{"formula": "Zr2Sb2H", "sg": "P-4m2", "xc": "r²SCAN", "cell volume per atom [Å³ per atom]": 19}
{"formula": "HfW17Se36", "sg": "P-6m2", "xc": "r2SCAN+rVV10", "modulus of rigidity [GPa]": 36, "E-modulus [GPa]": 88}